Calculations on the HfS<sub>2</sub>/PtS<sub>2</sub> vdW heterojunction with r2SCAN+rVV10 with HSE06 band edges (remark: this method failed a lab check: barrier for holes) yield an E<sub>v</sub>(PtS<sub>2</sub>) - E<sub>v</sub>(HfS<sub>2</sub>) of -0.0332 eV.
With r2SCAN+rVV10 with HSE06 band edges, we obtain for the PtSeS/WS<sub>2</sub> vdW heterojunction (remark: this method failed a lab check: barrier for holes) an E<sub>v</sub>(WS<sub>2</sub>) - E<sub>v</sub>(PtSeS) of 0.838 eV.
With r2SCAN+rVV10 with HSE06 band edges, we obtain for the MoS<sub>2</sub>/WS<sub>2</sub> vdW heterojunction (remark: this method failed a lab check: barrier for holes) an E<sub>v</sub>(WS<sub>2</sub>) - E<sub>v</sub>(MoS<sub>2</sub>) of 0.386 eV.
With r2SCAN+rVV10 with HSE06 band edges, we obtain for the WSSe/ZrSeS vdW heterojunction (remark: this method failed a lab check: barrier for holes) an E<sub>v</sub>(ZrSeS) - E<sub>v</sub>(WSSe) of -0.985 eV.
Calculations on the PdS<sub>2</sub>/HfSe<sub>2</sub> vdW heterojunction with r2SCAN+rVV10 with HSE06 band edges (remark: this method failed a lab check: barrier for holes) yield an E<sub>v</sub>(HfSe<sub>2</sub>) - E<sub>v</sub>(PdS<sub>2</sub>) of 0.341 eV.
With r2SCAN+rVV10 with HSE06 band edges, we obtain for the CdI<sub>2</sub>/BiOI vdW heterojunction (remark: this method failed a lab check: barrier for holes) an E<sub>v</sub>(BiOI) - E<sub>v</sub>(CdI<sub>2</sub>) of -0.114 eV.
Calculations on the TeO<sub>2</sub>/ZrNBr vdW heterojunction with r2SCAN+rVV10 with HSE06 band edges (remark: this method failed a lab check: barrier for holes) yield an E<sub>v</sub>(ZrNBr) - E<sub>v</sub>(TeO<sub>2</sub>) of -0.393 eV.
Calculations on the MoSSe/WSe<sub>2</sub> vdW heterojunction with r2SCAN+rVV10 with HSE06 band edges (remark: this method failed a lab check: barrier for holes) yield an E<sub>v</sub>(WSe<sub>2</sub>) - E<sub>v</sub>(MoSSe) of 0.339 eV.